## BN [F-43m], O on N's site next to Si on B's site, charge +1, spin 1/2, about Cs symmetry, nucleus: B with 4 N at 1.56 to 1.58 Å, 2.44 Å from the atom with the most spin
r²SCAN on HSE06 geometries results
remark: this charge is never the stable one
¹¹B quadrupolar coupling constant CQ: 0.24 MHz
net unpaired spin inside the atomic Voronoi polyhedron: 0.005 electrons

## 4H-SiC [No. 186], complex formed by vanadium replacing Si and B replacing Si, 4H polytype, charge -1, spin 1/2, on the hexagonal site of Si and the quasi-cubic site of Si, about C1 symmetry, nucleus: B with 4 C at 1.73 to 1.79 Å, part of the defect, 3.0 Å from the atom with the most spin
HSE06 results
¹¹B quadrupolar coupling constant CQ: 0.28 MHz
electric field gradient asymmetry parameter: 0.20
net unpaired spin inside the atomic Voronoi polyhedron: 0.014 electrons
PAW-sphere s spin population of the atom: 0.004 electrons
Np↑ − Np↓ in the atom's PAW sphere: 0.009 electrons